| formula | symmetry | method | result | experiment |
|---|---|---|---|---|
| trigonal YSbSiO6 | P312, #149 | r²SCAN | density 5.34 g/cm³; decomposition energy (negative if stable) 56 meV/atom; cohesive energy of the solid 5.86 eV per atom | - |
| cubic Mg2IrH6 | Fm-3m, #225 | anisotropic Eliashberg theory in PBEsol | superconducting transition temperature from anisotropic Eliashberg theory 100.8 K | - |
| monoclinic Al2VO4(PO4) | C2, #5 | r²SCAN | V/N 16.2 Å3/atom | - |
| 6H-PbI2 | P3m1 | vdW-DF3-opt2 | density 6.09 g/cm³; decomposition energy (negative if stable) -625 meV/atom | PbI2 (2H, P-3m1): density 6.16 g/cm³ |
| monoclinic Li8GeO6 | C2, #5 | HSE | net spin moment 0.00 μ_B/atom | - |
| tetragonal ScSbO4 | I4_1md, #109 | r²SCAN | electron effective mass 0.38 m_0 | - |
| wolframite-type MgMoO4 | P2/c, #13 | r²SCAN | high-frequency dielectric constant 4.49; lowest optical phonon frequency at Γ 110 cm-1; highest zone-centre phonon wavenumber with the longitudinal-optical (LO) correction 923 cm-1 | - |
| rhombohedral Mg2ZnTeO6 | R3, #146 | an optimally tuned hybrid (PBE-based) | SR exact-exchange weight from optimal tuning 27.9 %; WF spread Ω for the orbital used to tune the hybrid 0.92 Å² | - |